Simulation summary

Calculations on Mg₂BeCd₃Se₆ (space group P3m1) with PET-MAD-S 1.6 (machine-learned potential) yield an E_f of -0.97 eV atom⁻¹.
With LDA, we obtain for lithium aluminum disulfide (space group I4̄2d) an E_f of -1.45 eV atom⁻¹.
With PBEsol, we obtain for Fe₃MnCo₂Ni₆ (space group Pm) an E_f of -0.01 eV atom⁻¹.
With HSE06, we obtain for Hf₅S₃Se₆Te (space group P3m1) (remark: doubtful: it includes the strain energy of another functional's geometry) an E_f of -1.53 eV atom⁻¹.
Calculations on Na₂AgAuTe₂ (space group Amm2) with PET-OMat-S (machine-learned potential) yield an E_f of -0.53 eV atom⁻¹.
With PBEsol, we obtain for Ti₂Au₄Cd₃ (space group P3̄m1) an E_f of -0.24 eV atom⁻¹.
Calculations on Pd3AgCu4In4 (space group P3m1) with PBEsol yield an E_f of -0.17 eV atom⁻¹.
Calculations on MnGe4Te5 (space group I4) with N12 (remark: not the ground state) yield an E_f of 0.00 eV atom⁻¹.
Calculations on LaScP₂ (space group R3̄m) with OFR2 yield an E_f of -1.62 eV atom⁻¹.
Calculations on V₆C₃N (space group R3) with PBEsol yield an E_f of -0.73 eV atom⁻¹.
With HSE06, we obtain for ordered GeS₀.₆Se₀.₄ (space group Immm) (remark: doubtful: it includes the strain energy of another functional's geometry) an E_f of -0.12 eV atom⁻¹.
Calculations on cobalt monogermanide (space group P6₃/mmc) (wurtzite input cell) with r²SCAN+rVV10 yield an E_f of 0.43 eV atom⁻¹.